Computed values

Crystal	Symmetry	System	Method	Remark	Result
gas-phase dissociative ionization e⁻ + CuF(vtms) → Cu(vtms)⁺ (rearranged) + F + 2 e⁻	-	vtms: vinyltrimethylsilane	r2SCAN-D4//ωB97X-D3(BJ)	not checked against measurements	thermochemical threshold energy at 0 K 11.44 eV
diamond cubic Si	Fd-3m	Al on Si's site next to a vacancy of Si, net spin 0 μB at charge +1 and 1 μB at charge 0	r2SCAN	-	mass-weighted displacement ΔQ between the charge states (+1/0) 0.51 amu^½ Å; largest displacement of an atom between the charge states (+1/0) 0.03 Å
La/F co-doped HfO2 (antipolar o-phase, Pbca, 12.5% La on cation sites, 6.25% F on anion sites)	-	stress-free, one quasi-random Hf28La4O60F4 cell	r2SCAN+rVV10	-	effective coordination number of La 7.0; mean bond length of La 2.387 Å; effective coordination number of Hf 6.7; mean bond length of Hf 2.137 Å; effective coordination number of O 3.3; mean bond length of O 2.146 Å
monoclinic HZO	P21	Ge atom occupying a Hf lattice site, an ordered alloy	r2SCAN	-	unpaired electrons (charge +2) 0.0; unpaired electrons (charge +1) 1; unpaired electrons (charge 0) 0.0; unpaired electrons (charge -2) 0.0